| crystal | space group | system | theory | high-frequency dielectric constant ε∞ used in the AMSET calculation |
|---|---|---|---|---|
| Ag2SiTe3 | Cc | temperature: 600, bands: hse06, carriers: electrons, doping: 19 | perturbation theory (r2SCAN) | 10.9 |
| delafossite CuRhO2 | R-3m, No. 166 | temperature: 600, bands: hse06, carriers: holes, doping: 19 | perturbation theory (r2SCAN+U) | 8.7 |
| Mg5ZnSb2As2 | P3m1, No. 156 | temperature: 300, bands: hse06, carriers: electrons, doping: 19 | perturbation theory (r2SCAN) | 11.5 |
| AgBiTeSe | R3m, No. 160 | temperature: 300, bands: hse06, carriers: holes, doping: 19 | perturbation theory (r2SCAN) | 23.1 |
| InAlSb2 (indium aluminum antimonide) | I-42d, No. 122 | temperature: 300, bands: hse06, carriers: holes, doping: 19 | perturbation theory (r2SCAN) | 12.0 |
| PbGa4Ge3Sb4O24 | Pmm2, No. 25 | temperature: 300, bands: hse06, carriers: electrons, doping: 19 | perturbation theory (r2SCAN) | 4.3 |
| Li2HgSiTe4 | I-42m | temperature: 600, bands: hse06, carriers: electrons, doping: 19 | perturbation theory (r2SCAN) | 7.7 |
| LuInS2 (lutetium indium sulfide) | R-3m, No. 166 | temperature: 300, bands: hse06, carriers: electrons, doping: 19 | perturbation theory (r2SCAN) | 8.0 |